r2SCAN gives NiAsO4 (I41md) a max. atomic spin moment m_s of 0.999 μ_B.
r2SCAN predicts that CdO (I4/mcm) has an a-axis lattice constant of 7.648 Å and a unit-cell edge length c of 4.697 Å.